First-principles data

When monoclinic ordered ScIn₀.₅Ga₀.₅Si₂O₇ (space group C2) is calculated with vdW-DF2 (remark: doubtful: it includes the strain energy of another functional's geometry), the energy of mixing ΔE_mix (reference states: ScInSi₂O₇ and ScGaSi₂O₇, both in space group C2) is 7.309 meV atom⁻¹.